DFT results

Calculations on the product complex for the gas-phase protonolysis reaction Pt(NH₂)₃F₃ + NH₃ → Pt(NH₂)₄F₂ + HF (singlet) with r2SCAN-D4//ωB97X-D3(BJ) (remark: not checked against measurements; spin-contaminated) yield a 298 K enthalpy referenced to the isolated reactants of -52.7 kJ/mol.
Calculations on the reactant complex of the gas-phase protolysis Ir(acac)(cod) + H2O2 → Ir(OOH)(cod) + Hacac (singlet; Hacac: acetylacetone (enol), acac: acetylacetonate, cod: 1,5-cyclooctadiene) with ωB97M-V//ωB97X-D3(BJ) (remark: not checked against measurements) yield a 298 K enthalpy referenced to the isolated reactants of -29.2 kJ/mol.
Calculations on the reactant complex of the gas-phase ligand exchange Ta(N(CH3)2)5 + AlH(CH3)2 → TaH(N(CH3)2)4 + Al(N(CH3)2)(CH3)2 (singlet) with PBE0-D3(BJ)//ωB97X-D3(BJ) (remark: not checked against measurements) yield a 298 K enthalpy referenced to the isolated reactants of -84.8 kJ/mol.
With PW6B95-D3(BJ)//ωB97X-D3(BJ), we obtain for the reactant complex of the gas-phase abstraction Cu(Me-amd) + CH3 → Cu(CH3NC(CH2)NCH3) + CH4 (doublet; Me-amd: N,N'-dimethylacetamidinate) (remark: not checked against measurements) a 298 K enthalpy referenced to the isolated reactants of -119.8 kJ/mol.
With PW6B95-D3(BJ)//ωB97X-D3(BJ), we obtain for the reactant complex of the gas-phase abstraction Ir(EtCp)(CO)2 + NH2 → Ir(cyclo[C(CHCH3)CHCHCHCH])(CO)2 + NH3 (doublet) (remark: not checked against measurements) a 298 K enthalpy referenced to the isolated reactants of -19.5 kJ/mol.
Calculations on the product complex of the gas-phase ligand exchange SiBr3CH3 + Al(CH3)3 → SiBr2(CH3)2 + Al(CH3)2Br (singlet) with r2SCAN-D4//ωB97X-D3(BJ) (remark: not checked against measurements) yield a 298 K enthalpy referenced to the isolated reactants of -137.3 kJ/mol.
With ωB97M-V//ωB97X-D3(BJ), we obtain for the reactant complex of the gas-phase ligand exchange Rh(CH2CHCH2)3 + Al(N(CH3)2)3 → Rh(CH2CHCH2)2(N(CH3)2) + Al(CH2CHCH2)(N(CH3)2)2 (singlet) (remark: not checked against measurements) a 298 K enthalpy referenced to the isolated reactants of -36.2 kJ/mol.
With r2SCAN-D4//ωB97X-D3(BJ), we obtain for the product complex for the gas-phase ligand-exchange reaction InF₃ + In(CH₃)₃ → In(CH₃)F₂ + In(CH₃)₂F (singlet) (remark: not checked against measurements) a 298 K enthalpy referenced to the isolated reactants of -294.2 kJ/mol.
With PBE0-D3(BJ)//ωB97X-D3(BJ), we obtain for the reactant complex of the gas-phase protolysis Ta(OH)3Br2 + H2O → Ta(OH)4Br + HBr (singlet) (remark: not checked against measurements) a 298 K enthalpy referenced to the isolated reactants of -59.6 kJ/mol.
Calculations on the MoCl₅···PH₃ precursor complex on the gas-phase protolysis pathway to Mo(PH₂)Cl₄ + HCl (doublet) with r2SCAN-D4//ωB97X-D3(BJ) (remark: not checked against measurements) yield a 298 K enthalpy referenced to the isolated reactants of -57.3 kJ/mol.
Calculations on the reactant complex of the gas-phase reaction Ru(cyclo[CHCHCHCHN])(EtCp) + Si(O)(OSiH3)3 → Ru(cyclo[C(CHCH3)CHCHCHCH])(cyclo[CHCHCHCHN]) + Si(OH)(OSiH3)3 (doublet; second reactant: a molecular model of a non-bridging oxygen, which is an Si-O radical; surface modeled: silica) with PW6B95-D3(BJ)//ωB97X-D3(BJ) (remark: not checked against measurements) yield a 298 K enthalpy referenced to the isolated reactants of -122.1 kJ/mol.
With PBE0-D3(BJ)//ωB97X-D3(BJ), we obtain for the reactant complex (RC) for RuCl₄ + CH₃CH(CH₃)OH → Ru(CH₃CH(CH₃)O)Cl₃ + HCl (protolysis, gas phase) (singlet) (remark: not checked against measurements; a ground state's spin is unsure) a 298 K enthalpy referenced to the isolated reactants of -65.0 kJ/mol.